- alpha-aluminum oxide: PBE density 3.87 g/cm³, E_hull (compound itself excluded from the hull) -275 meV per atom, atomisation energy per atom 6.23 eV/atom [lab value: density 3.98 g/cm³ (sapphire, 293 K), cohesive energy 6.342 eV per atom (hexagonal, 0 K)]